DFT results

Q: What does r²SCAN + Boltzmann transport with a constant relaxation time give for Cu4 Ge4 Sc3 (space group Immm) (r2SCAN-relaxed structure, a < b < c) (remark: this method missed its lab check on Hall coefficients for a constant mean free path; a component's sign depends on the scattering that is assumed; so anisotropic that a polycrystal's value can lie far from the mean)?
A: The ordinary RH at 295 K (H ∥ a, low-field limit, negative if electron-like) is 5.71 ×10⁻¹⁰ m³/C, the ordinary Hall coefficient R0 at 295 K in a weak field parallel to b (negative for electron-like carriers) is -2.06 ×10⁻¹⁰ m³/C, the ordinary weak-field Hall coefficient at 295 K with the field along the c axis (negative for electron-like carriers) is 10.2 ×10⁻¹⁰ m³/C and the directionally averaged low-field Hall coefficient R0 at T = 295 K is 4.63 ×10⁻¹⁰ m³/C.

Q: What does r²SCAN+SOC + Boltzmann transport with a constant mean free path give for Cu2 Sn2 Sr1 (space group C2/m) (relaxed using the r2SCAN functional, b the shortest axis and a the longest) (remark: the same calculation in r2SCAN missed its lab check)?
A: The directionally averaged low-field Hall coefficient R0 at T = 295 K is 2.18 ×10⁻¹⁰ m³/C.

Q: What does PBEsol + Boltzmann transport with a constant relaxation time give for Ga2 H2 Sr1 (space group P-3m1) (r2SCAN-relaxed structure) (remark: the same calculation in r2SCAN missed its lab check on Hall coefficients for a constant mean free path; the mean Hall coefficient's sign depends on the scattering that is assumed)?
A: The ordinary RH at 295 K (H ∥ a, low-field limit, negative if electron-like) is -41.9 ×10⁻¹⁰ m³/C, the ordinary weak-field Hall coefficient at 295 K with the field along the c axis (negative for electron-like carriers) is 167 ×10⁻¹⁰ m³/C and the directionally averaged low-field Hall coefficient R0 at T = 295 K is 27.8 ×10⁻¹⁰ m³/C.

Q: What does LAK + Boltzmann transport with a constant mean free path give for Pb4 Pt1 (space group P4/nbm) (r2SCAN-relaxed structure) (remark: the same calculation in r2SCAN missed its lab check; the mean Hall coefficient's sign depends on the scattering that is assumed)?
A: The ordinary RH at 295 K (H ∥ a, low-field limit, negative if electron-like) is -2.46 ×10⁻¹⁰ m³/C, the ordinary weak-field Hall coefficient at 295 K with the field along the c axis (negative for electron-like carriers) is -4.58 ×10⁻¹⁰ m³/C and the directionally averaged low-field Hall coefficient R0 at T = 295 K is -3.17 ×10⁻¹⁰ m³/C.

Q: What does LAK + Boltzmann transport with a constant mean free path give for La1 Ni1 O1 P1 (space group P4/nmm) (r2SCAN-relaxed structure) (remark: the same calculation in r2SCAN missed its lab check; a component's sign depends on the scattering that is assumed; so anisotropic that a polycrystal's value can lie far from the mean; numerically unsure, as it hardly conducts in one direction)?
A: The ordinary RH at 295 K (H ∥ a, low-field limit, negative if electron-like) is 0.020 ×10⁻¹⁰ m³/C, the ordinary weak-field Hall coefficient at 295 K with the field along the c axis (negative for electron-like carriers) is -0.964 ×10⁻¹⁰ m³/C and the directionally averaged low-field Hall coefficient R0 at T = 295 K is -0.308 ×10⁻¹⁰ m³/C.

Task: estimate the r²SCAN + Boltzmann transport with a constant mean free path result for LaPt (space group Cmcm) (r2SCAN structure, axes a < c < b) (remark: this method missed its lab check).
Answer: ordinary RH at 295 K (H ∥ a, low-field limit, negative if electron-like) -1.94 ×10⁻¹⁰ m³/C, ordinary Hall coefficient R0 at 295 K in a weak field parallel to b (negative for electron-like carriers) -0.475 ×10⁻¹⁰ m³/C, ordinary weak-field Hall coefficient at 295 K with the field along the c axis (negative for electron-like carriers) -0.659 ×10⁻¹⁰ m³/C and directionally averaged low-field Hall coefficient R0 at T = 295 K -1.02 ×10⁻¹⁰ m³/C

Task: estimate the r²SCAN + Boltzmann transport with a constant mean free path result for L21 ScNi2Ga (r2SCAN-relaxed structure) (remark: this method missed its lab check).
Answer: ordinary Hall coefficient for ωcτ ≪ 1 at 295 K (RH < 0 for electrons) 1.11 ×10⁻¹⁰ m³/C

Q: What does r²SCAN+SOC + Boltzmann transport with a constant mean free path give for Al4 Ba7 Ge9 (space group Fmm2) (r2SCAN-optimized geometry with lattice parameters c < a < b) (remark: the same calculation in r2SCAN missed its lab check; so anisotropic that a polycrystal's value can lie far from the mean)?
A: The ordinary RH at 295 K (H ∥ a, low-field limit, negative if electron-like) is 12.3 ×10⁻¹⁰ m³/C, the ordinary Hall coefficient R0 at 295 K in a weak field parallel to b (negative for electron-like carriers) is 2.86 ×10⁻¹⁰ m³/C, the ordinary weak-field Hall coefficient at 295 K with the field along the c axis (negative for electron-like carriers) is -30.5 ×10⁻¹⁰ m³/C and the directionally averaged low-field Hall coefficient R0 at T = 295 K is -5.11 ×10⁻¹⁰ m³/C.

Q: What does LAK + Boltzmann transport with a constant mean free path give for Hf2PdSb3 (space group P-4m2) (r2SCAN structure) (remark: the same calculation in r2SCAN missed its lab check; so anisotropic that a polycrystal's value can lie far from the mean)?
A: The ordinary RH at 295 K (H ∥ a, low-field limit, negative if electron-like) is 8.92 ×10⁻¹⁰ m³/C, the ordinary weak-field Hall coefficient at 295 K with the field along the c axis (negative for electron-like carriers) is -2.03 ×10⁻¹⁰ m³/C and the directionally averaged low-field Hall coefficient R0 at T = 295 K is 5.27 ×10⁻¹⁰ m³/C.

Task: estimate the r²SCAN + Boltzmann transport with a constant mean free path result for Ga8 Ir3 Lu3 (space group Immm) (r2SCAN-relaxed structure, a < b < c) (remark: this method missed its lab check; the mean Hall coefficient's sign depends on the scattering that is assumed; the bands' parts of the mean Hall coefficient nearly cancel, so unequal scattering could change even its sign; so anisotropic that a polycrystal's value can lie far from the mean).
Answer: ordinary RH at 295 K (H ∥ a, low-field limit, negative if electron-like) -3.07 ×10⁻¹⁰ m³/C, ordinary Hall coefficient R0 at 295 K in a weak field parallel to b (negative for electron-like carriers) 4.12 ×10⁻¹⁰ m³/C, ordinary weak-field Hall coefficient at 295 K with the field along the c axis (negative for electron-like carriers) 1.35 ×10⁻¹⁰ m³/C and directionally averaged low-field Hall coefficient R0 at T = 295 K 0.798 ×10⁻¹⁰ m³/C

Q: What does PBEsol + Boltzmann transport with a constant mean free path give for B2 Os1 Ta2 (space group P4/mnc) (r2SCAN-relaxed structure) (remark: the same calculation in r2SCAN missed its lab check; the mean Hall coefficient's sign depends on the scattering that is assumed)?
A: The ordinary RH at 295 K (H ∥ a, low-field limit, negative if electron-like) is 4.21 ×10⁻¹⁰ m³/C, the ordinary weak-field Hall coefficient at 295 K with the field along the c axis (negative for electron-like carriers) is -4.96 ×10⁻¹⁰ m³/C and the directionally averaged low-field Hall coefficient R0 at T = 295 K is 1.16 ×10⁻¹⁰ m³/C.

Q: What does LAK + Boltzmann transport with a constant relaxation time give for C15 LaRh2 (space group Fd-3m) (r2SCAN structure) (remark: the same calculation in r2SCAN missed its lab check on Hall coefficients for a constant mean free path)?
A: The ordinary Hall coefficient for ωcτ ≪ 1 at 295 K (RH < 0 for electrons) is 2.63 ×10⁻¹⁰ m³/C.

Q: What does HSE06 + Boltzmann transport with a constant mean free path give for V-phase Sc2AlSi2 (r2SCAN-relaxed structure) (remark: the same calculation in r2SCAN missed its lab check)?
A: The ordinary RH at 295 K (H ∥ a, low-field limit, negative if electron-like) is 3.68 ×10⁻¹⁰ m³/C, the ordinary weak-field Hall coefficient at 295 K with the field along the c axis (negative for electron-like carriers) is -7.76 ×10⁻¹⁰ m³/C and the directionally averaged low-field Hall coefficient R0 at T = 295 K is -0.132 ×10⁻¹⁰ m³/C.

Q: What does r²SCAN + Boltzmann transport with a constant relaxation time give for SrAs3 (space group C2/m) (r2SCAN structure, axes c < b < a) (remark: this method missed its lab check on Hall coefficients for a constant mean free path; without dispersion, so weakly bound layers or chains may lie too far apart; its Fermi surface is small, so slight doping could change this greatly; the mean Hall coefficient's sign depends on the scattering that is assumed; so anisotropic that a polycrystal's value can lie far from the mean)?
A: The directionally averaged low-field Hall coefficient R0 at T = 295 K is 39.8 ×10⁻¹⁰ m³/C.

Task: estimate the r²SCAN + Boltzmann transport with a constant mean free path result for Hg (space group P6/mmm) (r2SCAN-relaxed structure) (remark: this method missed its lab check; the lattice has imaginary phonons at 295 K in one or more functionals).
Answer: ordinary RH at 295 K (H ∥ a, low-field limit, negative if electron-like) -12.1 ×10⁻¹⁰ m³/C, ordinary weak-field Hall coefficient at 295 K with the field along the c axis (negative for electron-like carriers) -10.8 ×10⁻¹⁰ m³/C and directionally averaged low-field Hall coefficient R0 at T = 295 K -11.7 ×10⁻¹⁰ m³/C

Q: What does r²SCAN + Boltzmann transport with a constant relaxation time give for Au1 Ga1 (space group Pnma) (structure optimized with r2SCAN, axes chosen so that c > a > b) (remark: this method missed its lab check on Hall coefficients for a constant mean free path; so anisotropic that a polycrystal's value can lie far from the mean)?
A: The ordinary RH at 295 K (H ∥ a, low-field limit, negative if electron-like) is 0.287 ×10⁻¹⁰ m³/C, the ordinary Hall coefficient R0 at 295 K in a weak field parallel to b (negative for electron-like carriers) is -0.879 ×10⁻¹⁰ m³/C, the ordinary weak-field Hall coefficient at 295 K with the field along the c axis (negative for electron-like carriers) is -0.263 ×10⁻¹⁰ m³/C and the directionally averaged low-field Hall coefficient R0 at T = 295 K is -0.285 ×10⁻¹⁰ m³/C.

Task: estimate the r²SCAN + Boltzmann transport with a constant relaxation time result for Pd1 Se2 Tl2 (space group Pbam) (r2SCAN-optimized geometry with lattice parameters c < a < b) (remark: this method missed its lab check on Hall coefficients for a constant mean free path; without dispersion, so weakly bound layers or chains may lie too far apart; its Fermi surface is small, so slight doping could change this greatly; it has a gap, or nearly one, in some functional, so may be no metal; so anisotropic that a polycrystal's value can lie far from the mean).
Answer: ordinary RH at 295 K (H ∥ a, low-field limit, negative if electron-like) -441 ×10⁻¹⁰ m³/C, ordinary Hall coefficient R0 at 295 K in a weak field parallel to b (negative for electron-like carriers) -1750 ×10⁻¹⁰ m³/C, ordinary weak-field Hall coefficient at 295 K with the field along the c axis (negative for electron-like carriers) -386 ×10⁻¹⁰ m³/C and directionally averaged low-field Hall coefficient R0 at T = 295 K -860 ×10⁻¹⁰ m³/C

Task: estimate the PBEsol + Boltzmann transport with a constant mean free path result for Ti2Pd3 (space group Cmcm) (r2SCAN structure, axes c < b < a) (remark: the same calculation in r2SCAN missed its lab check; the mean Hall coefficient's sign depends on the scattering that is assumed).
Answer: ordinary RH at 295 K (H ∥ a, low-field limit, negative if electron-like) 0.105 ×10⁻¹⁰ m³/C, ordinary Hall coefficient R0 at 295 K in a weak field parallel to b (negative for electron-like carriers) 0.951 ×10⁻¹⁰ m³/C, ordinary weak-field Hall coefficient at 295 K with the field along the c axis (negative for electron-like carriers) 0.590 ×10⁻¹⁰ m³/C and directionally averaged low-field Hall coefficient R0 at T = 295 K 0.549 ×10⁻¹⁰ m³/C

Q: What does r²SCAN + Boltzmann transport with a constant relaxation time give for Li3 Pb1 (space group Fm-3m) (r2SCAN-relaxed structure) (remark: this method missed its lab check on Hall coefficients for a constant mean free path)?
A: The ordinary Hall coefficient for ωcτ ≪ 1 at 295 K (RH < 0 for electrons) is 2.31 ×10⁻¹⁰ m³/C.

Task: estimate the LAK + Boltzmann transport with a constant mean free path result for Sc4BCl6 (space group Pbam) (r2SCAN structure, axes c < a < b) (remark: the same calculation in r2SCAN missed its lab check; so anisotropic that a polycrystal's value can lie far from the mean).
Answer: ordinary RH at 295 K (H ∥ a, low-field limit, negative if electron-like) -16.2 ×10⁻¹⁰ m³/C, ordinary Hall coefficient R0 at 295 K in a weak field parallel to b (negative for electron-like carriers) -16.4 ×10⁻¹⁰ m³/C, ordinary weak-field Hall coefficient at 295 K with the field along the c axis (negative for electron-like carriers) -131 ×10⁻¹⁰ m³/C and directionally averaged low-field Hall coefficient R0 at T = 295 K -54.5 ×10⁻¹⁰ m³/C

Q: What does LAK + Boltzmann transport with a constant relaxation time give for Hf3 Ni2 Si3 (space group Cmcm) (r2SCAN-relaxed structure, a < b < c) (remark: the same calculation in r2SCAN missed its lab check on Hall coefficients for a constant mean free path)?
A: The ordinary RH at 295 K (H ∥ a, low-field limit, negative if electron-like) is -1.54 ×10⁻¹⁰ m³/C, the ordinary Hall coefficient R0 at 295 K in a weak field parallel to b (negative for electron-like carriers) is 2.48 ×10⁻¹⁰ m³/C, the ordinary weak-field Hall coefficient at 295 K with the field along the c axis (negative for electron-like carriers) is 7.00 ×10⁻¹⁰ m³/C and the directionally averaged low-field Hall coefficient R0 at T = 295 K is 2.65 ×10⁻¹⁰ m³/C.

Task: estimate the PBEsol + Boltzmann transport with a constant mean free path result for Ba1 Sn2 Zn2 (space group P4/nmm) (r2SCAN-relaxed structure) (remark: the same calculation in r2SCAN missed its lab check; may not be converged; so anisotropic that a polycrystal's value can lie far from the mean).
Answer: ordinary RH at 295 K (H ∥ a, low-field limit, negative if electron-like) 9.54 ×10⁻¹⁰ m³/C, ordinary weak-field Hall coefficient at 295 K with the field along the c axis (negative for electron-like carriers) 2.65 ×10⁻¹⁰ m³/C and directionally averaged low-field Hall coefficient R0 at T = 295 K 7.24 ×10⁻¹⁰ m³/C

Q: What does LAK + Boltzmann transport with a constant mean free path give for CaAgBi (space group P63/mmc) (r2SCAN structure) (remark: the same calculation in r2SCAN missed its lab check; without dispersion, so weakly bound layers or chains may lie too far apart; its Fermi surface is small, so slight doping could change this greatly; the mean Hall coefficient's sign depends on the scattering that is assumed; so anisotropic that a polycrystal's value can lie far from the mean)?
A: The ordinary RH at 295 K (H ∥ a, low-field limit, negative if electron-like) is -361 ×10⁻¹⁰ m³/C, the ordinary weak-field Hall coefficient at 295 K with the field along the c axis (negative for electron-like carriers) is 45.6 ×10⁻¹⁰ m³/C and the directionally averaged low-field Hall coefficient R0 at T = 295 K is -225 ×10⁻¹⁰ m³/C.

Q: What does PBEsol + Boltzmann transport with a constant mean free path give for Cu2 Si2 Sr1 (space group I4/mmm) (r2SCAN-relaxed structure) (remark: the same calculation in r2SCAN missed its lab check)?
A: The ordinary RH at 295 K (H ∥ a, low-field limit, negative if electron-like) is 0.640 ×10⁻¹⁰ m³/C, the ordinary weak-field Hall coefficient at 295 K with the field along the c axis (negative for electron-like carriers) is -0.215 ×10⁻¹⁰ m³/C and the directionally averaged low-field Hall coefficient R0 at T = 295 K is 0.355 ×10⁻¹⁰ m³/C.

Q: What does r²SCAN+SOC + Boltzmann transport with a constant mean free path give for Ga1 Ni2 Y2 (space group Immm) (r2SCAN-relaxed structure, a < b < c) (remark: the same calculation in r2SCAN missed its lab check; a component's sign depends on the scattering that is assumed; so anisotropic that a polycrystal's value can lie far from the mean)?
A: The ordinary RH at 295 K (H ∥ a, low-field limit, negative if electron-like) is 0.237 ×10⁻¹⁰ m³/C, the ordinary Hall coefficient R0 at 295 K in a weak field parallel to b (negative for electron-like carriers) is 3.54 ×10⁻¹⁰ m³/C, the ordinary weak-field Hall coefficient at 295 K with the field along the c axis (negative for electron-like carriers) is 4.71 ×10⁻¹⁰ m³/C and the directionally averaged low-field Hall coefficient R0 at T = 295 K is 2.83 ×10⁻¹⁰ m³/C.

Q: What does LAK + Boltzmann transport with a constant relaxation time give for La3 Sn4 (space group Cmcm) (r2SCAN-relaxed structure, a < b < c) (remark: the same calculation in r2SCAN missed its lab check on Hall coefficients for a constant mean free path)?
A: The ordinary RH at 295 K (H ∥ a, low-field limit, negative if electron-like) is 11.5 ×10⁻¹⁰ m³/C, the ordinary Hall coefficient R0 at 295 K in a weak field parallel to b (negative for electron-like carriers) is 16.0 ×10⁻¹⁰ m³/C, the ordinary weak-field Hall coefficient at 295 K with the field along the c axis (negative for electron-like carriers) is 18.2 ×10⁻¹⁰ m³/C and the directionally averaged low-field Hall coefficient R0 at T = 295 K is 15.2 ×10⁻¹⁰ m³/C.

Task: estimate the LAK + Boltzmann transport with a constant relaxation time result for Ti2CdC MAX phase (r2SCAN-relaxed structure) (remark: the same calculation in r2SCAN missed its lab check on Hall coefficients for a constant mean free path; a component's sign depends on the scattering that is assumed; so anisotropic that a polycrystal's value can lie far from the mean).
Answer: ordinary RH at 295 K (H ∥ a, low-field limit, negative if electron-like) 6.57 ×10⁻¹⁰ m³/C, ordinary weak-field Hall coefficient at 295 K with the field along the c axis (negative for electron-like carriers) -0.396 ×10⁻¹⁰ m³/C and directionally averaged low-field Hall coefficient R0 at T = 295 K 4.25 ×10⁻¹⁰ m³/C

Q: What does HSE06 + Boltzmann transport with a constant mean free path give for HfRuGe (space group P-62m) (r2SCAN structure) (remark: the same calculation in r2SCAN missed its lab check; a component's sign depends on the scattering that is assumed; so anisotropic that a polycrystal's value can lie far from the mean)?
A: The ordinary RH at 295 K (H ∥ a, low-field limit, negative if electron-like) is -2.96 ×10⁻¹⁰ m³/C, the ordinary weak-field Hall coefficient at 295 K with the field along the c axis (negative for electron-like carriers) is -19.1 ×10⁻¹⁰ m³/C and the directionally averaged low-field Hall coefficient R0 at T = 295 K is -8.36 ×10⁻¹⁰ m³/C.

Q: What does PBEsol + Boltzmann transport with a constant mean free path give for InTaS2 (space group P-6m2) (r2SCAN structure) (remark: the same calculation in r2SCAN missed its lab check; a component's sign depends on the scattering that is assumed; so anisotropic that a polycrystal's value can lie far from the mean)?
A: The ordinary RH at 295 K (H ∥ a, low-field limit, negative if electron-like) is 5.80 ×10⁻¹⁰ m³/C, the ordinary weak-field Hall coefficient at 295 K with the field along the c axis (negative for electron-like carriers) is 1.24 ×10⁻¹⁰ m³/C and the directionally averaged low-field Hall coefficient R0 at T = 295 K is 4.28 ×10⁻¹⁰ m³/C.

Task: estimate the HSE06 + Boltzmann transport with a constant relaxation time result for Au1 Ga1 Zr1 (space group P-6m2) (r2SCAN-relaxed structure) (remark: the same calculation in r2SCAN missed its lab check on Hall coefficients for a constant mean free path; the mean Hall coefficient's sign depends on the scattering that is assumed).
Answer: ordinary RH at 295 K (H ∥ a, low-field limit, negative if electron-like) 24.4 ×10⁻¹⁰ m³/C, ordinary weak-field Hall coefficient at 295 K with the field along the c axis (negative for electron-like carriers) 55.5 ×10⁻¹⁰ m³/C and directionally averaged low-field Hall coefficient R0 at T = 295 K 34.8 ×10⁻¹⁰ m³/C

Task: estimate the HSE06 + Boltzmann transport with a constant mean free path result for D011 Al3Ni (r2SCAN-optimized geometry with lattice parameters c < a < b) (remark: the same calculation in r2SCAN missed its lab check; a component's sign depends on the scattering that is assumed).
Answer: ordinary RH at 295 K (H ∥ a, low-field limit, negative if electron-like) 6.88 ×10⁻¹⁰ m³/C, ordinary Hall coefficient R0 at 295 K in a weak field parallel to b (negative for electron-like carriers) 1.94 ×10⁻¹⁰ m³/C, ordinary weak-field Hall coefficient at 295 K with the field along the c axis (negative for electron-like carriers) 3.31 ×10⁻¹⁰ m³/C and directionally averaged low-field Hall coefficient R0 at T = 295 K 4.04 ×10⁻¹⁰ m³/C

Task: estimate the PBEsol + Boltzmann transport with a constant relaxation time result for Y3PbC (space group Pm-3m) (r2SCAN structure) (remark: the same calculation in r2SCAN missed its lab check on Hall coefficients for a constant mean free path).
Answer: ordinary Hall coefficient for ωcτ ≪ 1 at 295 K (RH < 0 for electrons) -9.26 ×10⁻¹⁰ m³/C